* gaseous CH2NH2, name: aminomethyl radical: ωB97M-V//ωB97X-D3(BJ) (remark: not checked against measurements; the ion is at best metastable) vertical photodetachment energy of the anion 0.36 eV
* electron-impact ion-pair formation from gas-phase RuOCl2 giving RuOCl⁺ and Cl⁻: ωB97M-V//ωB97X-D3(BJ) (remark: not checked against measurements; a ground state's spin is unsure) thermochemical threshold Eth(0 K) 8.93 eV
* amorphous In-Ga-Zn-O (In:Ga:Zn = 3:1:1), Ga atom (bonded to 4 O and 1 H; to 4 O without the defect; 2.12 Å from the defect) at interstitial H (charge -1; as H on metal; nearest metals Ga at 1.6 Å, Ga at 2.1 Å, Ga at 3.1 Å, In at 3.2 Å and In at 3.2 Å): LAK on r2SCAN geometries (remark: such values missed their lab check; a learned potential made the glass; usually not the lowest form at this charge) ⁷¹Ga QCC (C_Q) -16.1 MHz
* clean Si(001)-(2×1) terraces separated by rebonded SB steps, reaction PH3(g) → PH2* + H* (dissociative adsorption) at the two atoms of the upper terrace's last dimer (bare Si and bare Si), surface cell area 4.73 nm²: transition-state theory on RPBE//r2SCAN+rVV10 (remark: r2SCAN+rVV10 missed its lab check on barriers; a bare dimer is flat rather than buckled in some state; the steps were kept buckled, though a level form with spins is lower in some methods) log10 k (s⁻¹) for barrier crossing from the adsorbed state, 800 °C 9.3, log10 k (s⁻¹) for barrier crossing from the adsorbed state, 1000 °C 9.8
* nitrogen-on-oxygen substitutional defect in amorphous indium-gallium-zinc oxide (In:Ga:Zn molar ratio of 1:2:1), O site originally coordinated by two Zn (1.87, 1.91 Å) and one In (1.99 Å), Fermi level at the CBM, referenced to ½N2 and ½O2: HISS (remark: a learned potential made the glass; not checked against measurements, and a related check on crystals missed; one site in one model; includes a lasting rearrangement of the glass) E_f (q = +1) 5.88 eV
* aqueous species Cu(C7H6N2)(OH)(H2O)3⁺, square pyramidal, doublet, ligand bound by 1 ring N, protonated at ring N; ligand, in any protonation state: benzimidazole: B3LYP-D4/C-PCM with 12 explicit outer waters average Cu–N bond distance to the ligand ring 1.988 Å, average Cu–O(hydroxide) bond length 1.924 Å, d_avg(Cu–OH₂) 2.169 Å, number of solute–H···OH₂ hydrogen bonds to the outer waters 8, nHB accepted from outer-shell waters 4
* zinc blende GaN doped with 66.7% Sc on the cation sites, fully relaxed, single Sc32Ga16N48 SQS: DFT-PBEsol a-axis length 4.730 Å
* layered hexagonal (held flat) AlN with compensating vacancies on 4.17% of the cation sites and compensating vacancies on 4.17% of the N sites, Al46N46 supercell, zero stress: r2SCAN+rVV10 a-axis length 3.298 Å, unit-cell edge c 4.139 Å
* bare Ru(0001) slab, reaction Hf(OiPr)4 → C12H27HfO4* + H* (by C-H scission; Hf(OiPr)4 = tetraisopropoxohafnium) at a full inhibitor layer of (dimethylamino)trimethylsilane (bound by SiMe3(NMe2) → SiC5H14N* + ½ H2; 1.9 per nm²), less one molecule per cell,, 1.57 nm² surface unit cell: r2SCAN+rVV10 d(C–H) of the reacting pair at the TS 1.56 Å, d(H–Ru) of the reacting pair at the TS 1.69 Å, d(C–Ru) of the reacting pair at the TS 2.43 Å
* OH-terminated a-SiO2, 4.1 OH/nm², etch step (*O)2Si(OH)2 + HCl(g) → (*O)SiCl(OH)2 + *OH (HCl breaking the Si-O back bond), initial Si site coordination: 4 O at 1.60/1.63/1.64/1.64 Å, A_cell = 1.45 nm²: transition-state theory on r2SCAN+rVV10 (remark: this method missed its lab check on barriers; one patch of a glass that a learned potential made; one site of one small amorphous model; the surface is metastable, as it has a lower form) log10 r (r in s⁻¹ per free site) from the gas phase at 1 Torr, 25 °C -17.8, log10 r (r in s⁻¹ per free site) from the gas phase at 1 Torr, 250 °C -9.2, log10 r (r in s⁻¹ per free site) from the gas phase at 1 Torr, 600 °C -4.5, log10 k (k in s⁻¹) at 25 °C, starting from the adsorbed state -13.4, log10 k (k in s⁻¹) at 250 °C, starting from the adsorbed state -2.7, log10 k (k in s⁻¹) at 600 °C, starting from the adsorbed state 3.0
* N4 Si3 (space group P63/m, No. 176), β-Si3N4 structure, uniaxial tensile stress along [0001]: DFT-r2SCAN shortest Si–N bond length at peak stress among bonds present in the unstrained crystal 1.71 Å, largest separation of initially neighbouring silicon and nitrogen atoms at the highest stress reached 1.93 Å
* bare Al(111), N atom (bonded to 2 C, and to Al of the surface) of intact adsorbed pyridine, coverage 0.91 per nm²: r2SCAN ΔSCF on r2SCAN+rVV10 geometries (remark: its lab check passed, but had no case like this) N 1s binding energy (referenced to the Fermi level, calibrated to one measured line) 399.40 eV
* Hf-substituted wurtzite GaN (cation-site fraction 12.5%) with compensating cation vacancies (cation-site fraction 4.17%), fully relaxed, single Ga40Hf6N48 SQS, single domain: DFT-PBEsol (remark: the same calculation in r2SCAN+rVV10 missed its lab check) piezoelectric strain constant d33 6.5 pm/V, piezoelectric strain constant d31 -2.4 pm/V, piezoelectric strain constant d15 -3.1 pm/V, substrate-clamped piezoelectric response d33,f along c 4.74 pm/V
* Al atom dissolved interstitially in amorphous Ta39Al14N47, inserted into the largest voids, then relaxed, average over sites: PBEsol on r2SCAN geometries (remark: the same calculation in r2SCAN missed its lab check; a learned potential made the glass; single hops understate the barrier to diffusion) lowest single-hop migration barrier 1.23 eV, saddle-point solution energy of the lowest-barrier hop vs. bulk Al 1.85 eV
* MoOBr3 adsorbed on the Mo(111) surface: optB88-vdW//rev-vdW-DF2 (remark: the same calculation in rev-vdW-DF2 missed its lab check; some starts fell apart, so it may be short-lived) adsorption energy (negative values indicate binding) -5.61 eV, E_form using solid Mo and HBr, H2O and H2 gases as references -6.64 eV
* 4H-SiC, silicon-site chromium, 4H polytype, charge -2, spin 2, on the quasi-cubic site of Si, about C3v symmetry, nucleus: C with 3 Si at 1.83 Å and 1 Cr at 2.05 Å, 2.05 Å from the atom with the most spin: PBEsol on HSE06 geometries A_iso(¹³C) -10.7 MHz, ¹³C anisotropic hyperfine parameter b (A∥ = a + 2b) -0.39 MHz, ∫(ρ↑ − ρ↓) dV over the atom's Voronoi cell 0.009 electrons
* hydroxylated β-Ga2O3(010), with 5.8 terminal OH and 5.8 bridging OH per nm², reaction O-GaMe2* + O → O-GaMe(CH2)* + OH (hydrogen abstraction by a radical; following O-H* + GaMe3 → O-GaMe2* + CH4; the grafted Ga is bonded to one O and one OH of the surface), 1.37 nm² cell: r2SCAN+rVV10 (remark: not checked against measurements) adsorption energy before reaction (negative if bound) -0.57 eV, energy change on going from the separated reactants to the separated products -0.41 eV
* gas-phase reaction Ga(mmp)3 → Ga(mmp)2 + mmp, mmp: 1-methoxy-2-methyl-2-propoxo: ωB97M(2)//PBE0-D3(BJ) (remark: not checked against measurements) bond dissociation enthalpy at 298 K 410.7 kJ mol⁻¹
* the gas-phase reaction Te(NiPr2)2 → TeH(NiPr2) + iPrN=CMe2: ωB97M(2)//PBE0-D3(BJ) (remark: not checked against measurements) enthalpy of activation, ΔH‡, at T = 298 K for one step 187.9 kJ mol⁻¹
* single Ti atom on free-standing ML 1H-WS2 with one empty S column: HSE06+rVV10 on r2SCAN+rVV10 geometries (remark: not checked against measurements) trans-sheet penetration energy barrier measured from the as-landed position 4.26 eV
* bare Cu(111) slab, reaction Ru(EtCp)2 → Ru(EtCp)* + EtCp* (Ru(EtCp)2 = bis(ethylcyclopentadienyl)ruthenium) at a full inhibitor layer of CF3COOH (bound by CF3COOH → C2O2F3* + ½ H2; 6.1 per nm²), less one molecule per cell,, 1.48 nm² surface unit cell: rev-vdW-DF2//r2SCAN+rVV10 (remark: not checked against measurements; a surface atom is drawn up, over an unknown barrier; from a constrained structure, not a true saddle; the inhibitors move aside, over an unknown barrier) apparent activation energy relative to the separated reactants 3.44 eV, shift of the transition-state energy by the inhibitor, inhibited less uninhibited surface, each at its best site 3.34 eV
* elementary step HfCl4* → HfCl3* + Cl* on the Si-terminated (210) surface of HfSi (cell with b < c < a): optB88-vdW//rev-vdW-DF2 (remark: this method puts whole depositions too far uphill) reaction energy relative to isolated adsorbed species, without coadsorbate interactions 0.05 eV
* COOH adsorbed on the (010) surface of ScSi with mixed Sc/Si termination (lattice parameters c < a < b): optB88-vdW//rev-vdW-DF2 (remark: the same calculation in rev-vdW-DF2 missed its lab check; the program warned about an electronic state) reaction energy to form it from the gases H2O, CH4 and H2 0.44 eV
* Si1 Ti1 (space group Pnma, No. 62), nitrogen trapped by the titanium vacancy, N adjacent to 2 Si and 3 Ti: DFT-r2SCAN (remark: not checked against measurements) interstitial N–vacancy binding energy without zero-point correction (positive = attractive) 0.68 eV, ZPE-corrected binding energy of interstitial nitrogen to the vacancy (positive for attraction) 0.67 eV
* ZnO with 8.33% cation-site Cd doping in the layered-hexagonal (h-BN-type) phase, layers held planar, fully relaxed, single Zn44Cd4O48 SQS: DFT-PBEsol (remark: not checked against measurements) a-axis length 3.443 Å, unit-cell edge c 4.521 Å
* InAs (F-43m) at a substitutional Sn doping level of 2.8×10²⁰ cm⁻³ (In-site dopant fraction x = 1.56%), periodic dopant array, charge state q = 0, cell fixed to the undoped r2SCAN+rVV10 lattice, no SOC: DFT-r2SCAN (remark: not checked against measurements) doping-induced valence band edge shift (aligned at the host cores) -0.021 eV, band-unfolding weight of the VBM state 99 %, tin character of the valence band edge 0.2 %, change in CBM energy due to doping, with the host atom cores as reference -0.053 eV, unfolded spectral weight of the conduction band minimum 98 %, percentage contribution of tin to the conduction band minimum (CBM) 1.4 %
* wurtzite GaN (space group P63mc, No. 186), nitrogen interstitial adjacent to gallium-site aluminum, charge +1, spin 1, about Cs symmetry, nucleus: Ga with 4 N at 1.92 to 1.95 Å, 4.56 Å from the atom with the most spin, mean of 2 alike: DD-PBE0 on HSE06 geometries (remark: the isotropic part lacks core polarization) isotropic hyperfine parameter a(⁶⁹Ga) 6.32 MHz, ⁶⁹Ga anisotropic hyperfine parameter b (A∥ = a + 2b) 0.97 MHz
* dissociative electron ionisation of an isolated MoHF4 molecule into MoF4⁺, atomic hydrogen and 2 outgoing electrons: r2SCAN-D4//ωB97X-D3(BJ) (remark: not checked against measurements) thermochemical threshold Eth(0 K) 11.13 eV
* a-In-Ga-O (cation ratio In:Ga = 1:5), Ga atom (bonded to 4 O; 2.57 Å from the defect) at interstitial H (charge -1; as H on metal; nearest metals Ga at 1.6 Å, Ga at 2.6 Å, Ga at 3.1 Å, Ga at 3.2 Å and Ga at 3.3 Å): HSE06 on r2SCAN geometries (remark: such values missed their lab check; a learned potential made the glass; usually not the lowest form at this charge) ⁷¹Ga QCC (C_Q) 8.9 MHz
* reaction Rh(EtCp)(chd)* + O* → Rh(chd)* + cyclo[C(CH2CH3)(O)CHCHCHCH]* on Rh(111), chd: 1,3-cyclohexadiene: rev-vdW-DF2 (remark: this method puts whole depositions too far uphill) reaction energy relative to isolated adsorbed species, without coadsorbate interactions -1.04 eV
* a free-standing (010) film of 6 cation layers cut from monoclinic (P21/c) Hf0.5Zr0.5O2, Hf and Zr in alternate planes, bare: one-shot HSE06 on r2SCAN+rVV10 orbitals and geometries (remark: not checked against measurements; the k-mesh can miss a band edge) IP (average of both sides) 9.00 eV, depth of the conduction band minimum below the vacuum level, averaged over both faces 3.67 eV, computed E_gap (counting any surface states) 5.33 eV
* Al1 Lu1 Si1 (space group Cmcm, No. 63), r2SCAN-relaxed structure, a < c < b: r2SCAN + Boltzmann transport with a constant mean free path (remark: not checked against measurements) transverse orbital magnetoresistance Δρ/ρ at Bλ = 100 T nm (averaged over three axes) 1.2 %, transverse orbital magnetoresistance Δρ/ρ at Bλ = 1000 T nm (averaged over three axes) 38 %, three-axis-averaged longitudinal orbital magnetoresistance at Bλ = 100 T·nm 0.45 %, three-axis-averaged longitudinal orbital magnetoresistance at Bλ = 1000 T·nm 16 %